Computed values

Crystal, Symmetry, Functional, Result
ludwigite-type NiCoFeO5B, -, r²SCAN+U, ρ_calc 5.09 g cm⁻³; ΔE vs. competing phases 3 meV/atom
Mn2BeSi3, P4mm, r2SCAN, computed bandgap energy 0.62 eV
Mn3CoP3, Pnma, r²SCAN+rVV10, average volume per atom 12.3 A^3/atom
tetragonal ordered ZnTe0.5S0.5, "I4/mmm, No. 139", r²SCAN+rVV10, ρ_calc 4.54 g cm⁻³; ΔE vs. competing phases 270 meV/atom; E_coh 2.72 eV atom⁻¹